DFT results

formula, symmetry, case, method, G-modulus [GPa], modulus of elasticity [GPa], expt.
2-MnP4, P-1, -, r2SCAN+rVV10, 129.2, 300, -
monoclinic La2(CN2)3, C2/m, -, r2SCAN+rVV10, 29, 80, -
trigonal Mo2Ru6H3, P-3m1, -, PBE, 184, 457, -
trigonal Mg3Pd4Au3Sn2, P-3m1, -, r2SCAN, 21, 59, -
NaCl, -, -, PBE, 14.3, 36, "shear modulus = 14.76 GPa (rock salt, 300 K, Hill average from single-crystal constants, ultrasonic pulse), Young's modulus = 40 GPa (polycrystal, hot forged)"
orthorhombic TaNbCo, Fmmm, -, r2SCAN, 73, 197, -
orthorhombic RbTlBr2, Amm2, -, r2SCAN+rVV10, 8, 20, -
Pd2PbSn3, R3m, -, r2SCAN, 20, 55, -
KNa2AuO2, Pnnm, -, PBE, 19, 47, -
monoclinic Na2BeCl4, P21/m, -, PBE, 8, 22, -
tetragonal Na2BeP, P4/nmm, -, r2SCAN, 15.7, 37.8, -
tetragonal SnTa2O5Cl2, I4/mmm, -, r2SCAN+rVV10, 40.4, 97.6, -
Zr3Cu4Ge4, Immm, -, r2SCAN, 74, 189, -
hexagonal Sr3FeN3, P63/m, -, r2SCAN, 36, 90, -
cubic Nb4ReOs3, Im-3m, -, PBE, 69.7, 192, -
B2 TlCl, -, -, r2SCAN+rVV10, 13, 35, "shear modulus = 9.3 GPa, Young's modulus = 25 GPa"
cubic Sc2NiRh, Fm-3m, -, r2SCAN, 41, 111, -
CrSn2, C2/c, no spin, PBE, 60, 149, -
hexagonal LuZnSi, P-6m2, -, r2SCAN, 71, 171, -
rhombohedral K2Co(CO3)2, R-3m, -, r2SCAN, 20, 53, -
W2NiC2, I4/mmm, no spin, r2SCAN, 132, 342, -
hexagonal NbCrSi, P-62m, spin-restricted, r2SCAN, 126, 318, -
hexagonal GdZr2B6, P6/mmm, -, r2SCAN, 209, 472, -
monoclinic CoFeO2(OH)2, Pm, -, r2SCAN+rVV10, 104, 258, -